orthorhombic MgOsIr2 (Imm2)
functional: DFT (r2SCAN)
heat of formation: -0.09 eV/atom

triclinic C4H8O2N4 (P-1)
functional: HSE06+D3
heat of formation: -0.40 eV/atom

RaGaAl (P-6m2)
functional: DFT (PBEsol)
heat of formation: -0.24 eV/atom

rhombohedral Cs3Tl3As2 (R-3m)
functional: r2SCAN+rVV10
heat of formation: -0.17 eV/atom

rhombohedral ZnIn2GeO6 (R3)
functional: DFT (r2SCAN)
heat of formation: -1.75 eV/atom

cubic MgRhSb (F-43m)
functional: DFT-LDA
heat of formation: -0.53 eV/atom

rhombohedral ThNF (thorium nitride fluoride) (R-3m)
functional: r2SCAN+rVV10
heat of formation: -3.18 eV/atom

Ni2ZrGe (P63/mmc)
functional: DFT (r2SCAN)
heat of formation: -0.64 eV/atom

hexagonal Rb2LiSb (P63/mmc)
functional: DFT (r2SCAN)
heat of formation: -0.55 eV/atom

BaY2S2F4 (I4mm)
functional: optB86b-vdW
heat of formation: -3.39 eV/atom

orthorhombic TaCuGa (Cmcm)
functional: DFT (r2SCAN)
heat of formation: -0.26 eV/atom

mäkinenite (nickel(II) selenide)
functional: r2SCAN+rVV10
heat of formation: -0.35 eV/atom
experimental value: NiSe (phase not stated): formation enthalpy -14.7 kcal/mol (precipitated)

tetragonal Tl9Te7 (I4/m)
functional: r2SCAN+rVV10
heat of formation: -0.27 eV/atom

monoclinic Bi4Re2O13 (Pc)
functional: r2SCAN+rVV10
heat of formation: -1.57 eV/atom

cubic CsZn4Sb3 (P-43m)
functional: DFT (r2SCAN)
heat of formation: -0.12 eV/atom

CaSmCuNiO6 (R3)
functional: DFT (r2SCAN)
heat of formation: -2.04 eV/atom